Computed values

r2SCAN+D3(BJ) predicts that S at the As position (site 2 of 3) in In6As5Sb (P-1) (1 in 10) has a near-Fermi-level density of states (DOS, window half-width ≈ 0.4 eV) of 0.391 states/eV per atom.

r2SCAN predicts that MnSn(10-11) surface (P6/mmm) (10.6 Å film) has a surface energy σ of 1.07 J/m2.

PBEsol gives HfTa2MoC4 (I-4m2) an elastic stiffness coefficient c33 of 717.6 GPa, an elastic stiffness coefficient c44 of 170.6 GPa and a Poisson's ratio from the Hill-averaged bulk and shear moduli of 0.229.

PBEsol gives LaNiCu2(11-20) surface (R3m) (6.2 Å film) a near-Fermi-level density of states (DOS, window half-width ≈ 0.2 eV) of 0.565 states/eV per atom.

vdW-DF3-opt1 gives W7Ni6(10-11) surface (R-3m) (8.1 Å film) a calculated energy band gap of 0.00 eV.

r2SCAN+D3(BJ) predicts that N substituting for S (site 5 of 8) in Mg3Zn5S8 (P3m1) (1 in 24) (remark: doubtful: it includes the strain energy of another functional's geometry) has a substitution energy E_sub of 3.66 eV.

DD-r2SCANH predicts that Re at the Zr position (4-fold site) in Zr3GeO8 (I-42m) (16.7% Re) has a calculated largest energy gap near the Fermi level of 3.584 eV, a calculated energy gap between occupied and unoccupied states of 3.584 eV and a total spin magnetic moment of the cell of 3 μ_B.

PBEsol predicts that YAuCuSi2(100) surface (I-4m2) (8.1 Å film) has a vacuum work function of 4.16 eV.

HSE06+D3 predicts that an isolated sheet of ZrSHCl (R3m) (1 layer) has a CBM effective mass of 2.01 m0.

r2SCAN+rVV10 gives a neutral Co vacancy in LaCoAs2 (P4/nmm) (32-atom cell, from the pure elements) (remark: doubtful: it includes the strain energy of another functional's geometry) an E_form of 0.37 eV.

PBEsol gives Ga at the Hg position in KHgC2N2I (Cmcm) (1 in 6) a calculated energy gap between occupied and unoccupied states of 0.000 eV.

r2SCAN gives Zr2N2O(101) surface (I4/mmm) (3.8 Å film) an IP of 5.29 eV.